Computed values

rhombohedral barium manganese oxide Ba₃Mn₂O₈ (#166) by G0W0@HSE06 → smallest same-spin direct gap from G0W0 on top of HSE06 4.19 eV, spin splitting of the conduction band edge (HSE06+G0W0) 0.00 eV, G₀W₀(HSE06) fundamental gap 4.15 eV, VBM exchange splitting ΔEex (G₀W₀/HSE06) 0.00 eV
AgCuGa2Se4 (I-42m) by HSE06 → calculated minimum vertical gap between the valence and conduction bands 0.83 eV, calculated density 5.52 g/cm^3, ΔE vs. competing phases 32 meV per atom
monoclinic Mg₂Cd₂TeSe₃ (#5), temperature: 300 by r²SCAN → c-axis κ_lat at room temperature from first-principles Boltzmann transport (r²SCAN) 4.83 W/mK
Magnéli phase V₄O₇ by a test of r2SCAN+U's magnetic order (no splitting calculated) (remark: not an altermagnet) → mean AM spin splitting at the HSE06 level 0.000 eV